formula; system; theory; remark; result
*SiH4 + *Cl → *SiH3 + *HCl on Cu(111); -; rev-vdW-DF2; not checked against measurements; reaction energy E_rxn, non-interacting separate adsorbates 0.67 eV
CCHCHC* dissociation into CHCHC* and C* on Ru(10-11); -; optB88-vdW//rev-vdW-DF2; not checked against measurements; reaction energy E_rxn, non-interacting separate adsorbates -0.07 eV
surface reaction SiH2OCH3_ads → CH3O_ads + SiH2_ads on TaSi2(10-12), Si termination; -; RPBE//rev-vdW-DF2; "not checked against measurements; the surface itself rearranges"; reaction energy E_rxn, non-interacting separate adsorbates -0.17 eV
amorphous SiO2 with 4.1 OH per nm²; reaction O-H* + Mo(NMe2)4 → O-Mo(NMe2)3* + HNMe2 (Mo(NMe2)4 = tetrakis(dimethylamido)molybdenum), 1.45 nm² cell; r²SCAN+rVV10; "not checked against measurements; a structure isn't fully relaxed; one patch of a glass that a learned potential made; the slab has a lower form"; "ΔE_r for forming the adsorbed products from the non-interacting reactants -1.78 eV; energy required to desorb the gaseous product 0.58 eV"
reaction AlH(dmap)* → AlH* + dmap* on Al-terminated θ-CuAl2(001); dmap: 1-dimethylamino-2-propoxide; r²SCAN+rVV10//rev-vdW-DF2; this method puts whole depositions too far uphill; reaction energy E_rxn, non-interacting separate adsorbates 0.11 eV
surface reaction CH3CH2OH_ads → CH3CHOH_ads + H_ads on Mo(110) with 1.8 × 10¹⁴ cm⁻² of preadsorbed CH2CHCHCH2; 1.12 nm² surface supercell; RPBE//rev-vdW-DF2; not checked against measurements; reaction energy E_rxn, non-interacting separate adsorbates -0.16 eV
F–H bond cleavage in adsorbed HF on Ir(211), leaving F* and H*; -; RPBE//rev-vdW-DF2; not checked against measurements; reaction energy E_rxn, non-interacting separate adsorbates -0.73 eV
a-Al2O3 (7.2 OH/nm²); reaction O-H* + MoCl5 → O-MoCl4* + HCl, 1.11 nm² surface unit cell; r²SCAN+rVV10; "not checked against measurements; one patch of a glass that a learned potential made; the slab has a lower form"; reaction energy from the separated reactants to the separated products, with the surface annealed -1.70 eV
RhSi(011) surface process Si3H8* + F* → SiH3SiH2SiH2* + HF* (terminating layer Si, MnP-type crystal, axis order b < a < c); -; RPBE//rev-vdW-DF2; not checked against measurements; reaction energy E_rxn, non-interacting separate adsorbates 0.44 eV
the reaction CH3CHCH* → CH2CHCH* + H* on Si-terminated IrSi(011) (axes b < a < c); -; RPBE//rev-vdW-DF2; not checked against measurements; reaction energy E_rxn, non-interacting separate adsorbates -0.04 eV
bare (110) face of tungsten; "reaction [C11H19O2]* + HfCl4 → Cl* + [C11H19O2]HfCl3* at a full inhibitor layer of 2,2,6,6-tetramethyl-3,5-heptanedione (enol) (bound by Hthd → C11H19O2* + ½ H2; 1.3 per nm²), 1.48 nm² surface unit cell"; optB88-vdW//r²SCAN+rVV10; not checked against measurements; ΔE_r for forming the adsorbed products from the non-interacting reactants 0.39 eV
β-Si3N4(0001) with 6.0 OH and 6.0 NH per nm²; reaction Mo(cht)(CO)3 → Mo(cht)(CO)2* + CO (Mo(cht)(CO)3 = tricarbonyl(cycloheptatriene)molybdenum), 1.50 nm² cell; HSE06-D3(BJ)//r²SCAN+rVV10; "not checked against measurements; the slab has a lower form"; "ΔE_r for forming the adsorbed products from the non-interacting reactants 0.28 eV; overall energy change of reaction from isolated reactants to isolated products 0.48 eV; energy required to desorb the gaseous product 0.20 eV"
formation of MoCl4* and OH* from Mo(OH)Cl4* on (10-11)-oriented hexagonal MoSi2 with a terminating Si layer; -; optB88-vdW//rev-vdW-DF2; "this method puts whole depositions too far uphill; the surface itself rearranges"; reaction energy E_rxn, non-interacting separate adsorbates -0.09 eV
elementary step *Al(acac)I → *Al(acac) + *I on the Al/Ni termination of NiAl(110); acac: acetylacetonate; rev-vdW-DF2; this method puts whole depositions too far uphill; reaction energy E_rxn, non-interacting separate adsorbates 0.06 eV
CoSi(100), Co/Si-terminated: cyclo[CH(SiI)CHCHCHCH]* → cyclo[CH(Si)CHCHCHCH]* + I*; -; RPBE//rev-vdW-DF2; not checked against measurements; reaction energy E_rxn, non-interacting separate adsorbates 0.21 eV
SiH* dissociation to H* and Si* on NiSi(111) with mixed Ni/Si termination; -; optB88-vdW//rev-vdW-DF2; not checked against measurements; reaction energy E_rxn, non-interacting separate adsorbates -0.27 eV
surface reaction cyclo[CH(O)CH2CH2CHCHCH2CH2CH](ads) → cod(ads) + O(ads) on Rh(111); cod: 1,5-cyclooctadiene; optB88-vdW//rev-vdW-DF2; not checked against measurements; reaction energy E_rxn, non-interacting separate adsorbates -0.53 eV
otherwise H-covered Si(001)-2×1 with rebonded SB steps; "reaction SiCl2(g) → SiCl2* (addition to dangling bonds; the Si atom bridges the two sites) at two neighbouring rebonded atoms at a step's foot (bare Si and bare Si), 4.73 nm² cell"; rev-vdW-DF2//r²SCAN+rVV10; not checked against measurements; energy of the product relative to the separated reactants -3.06 eV
CH4(a) → CH3(a) + H(a) on the Si-terminated (111) face of NiSi2; -; optB88-vdW//rev-vdW-DF2; not checked against measurements; reaction energy E_rxn, non-interacting separate adsorbates -0.42 eV
otherwise clean AlN(11-20); "reaction NH2* → NH* + H* (decomposition of an adsorbed fragment; the group's H moves to a surface N atom that is three or more bonds from its site, and its N atom bonds to a surface Al atom that is two bonds from its site) at two bonded surface atoms (Al-NH2 and N-H), 1.07 nm² cell"; RPBE//r²SCAN+rVV10; not checked against measurements; reaction energy 1.60 eV
the reaction MoCp2* → Mo(cyclo[CCHCHCHCH])(Cp)* + H* on Mo/N-terminated β-Mo2N(001); -; RPBE//rev-vdW-DF2; this method puts whole depositions too far uphill; reaction energy E_rxn, non-interacting separate adsorbates -0.21 eV
the reaction Ir(C2H5)F5* + H* → IrF5* + C2H6* on Al/Ir-terminated IrAl(110); -; rev-vdW-DF2; this method puts whole depositions too far uphill; reaction energy E_rxn, non-interacting separate adsorbates -1.08 eV
TiN(111) surface with a full O monolayer at bulk-continuation N sites, one in three O present as O-H; reaction O-H* + RuCpEt(CO)2 → O-Ru(C5H5)(CO)2* + C2H6 (RuCpEt(CO)2 = dicarbonyl(cyclopentadienyl)(ethyl)ruthenium), 0.93 nm² surface unit cell; RPBE//r²SCAN+rVV10; "not checked against measurements; a structure isn't fully relaxed; the gaseous product is hardly bound there"; ΔE_r for forming the adsorbed products from the non-interacting reactants 1.60 eV
the reaction Al(CH3CH(CH2)CH3)(N(CH3)2)* → Al(N(CH3)2)* + CH3CH(CH2)CH3* on Al-terminated Al3Ta(110); -; RPBE//rev-vdW-DF2; this method puts whole depositions too far uphill; reaction energy E_rxn, non-interacting separate adsorbates 0.75 eV
organosilicate glass (SiCOH) with CH2 as a quarter of its bridges (modelled as Si32C16O48H32); reaction Si-O + H2O → Si-OH + H-O of one molecule with one Si-O bond, at one 1.63 Å bond picked for a low transition state, with the attacked Si bonded to 4 O, and the leaving O to 2 Si at an angle of 134° to the bond; r²SCAN+rVV10; "this method missed its lab check on reaction energies; the glass is a bond-switching model"; E(product) − E(empty glass) − E(free molecule) 0.02 eV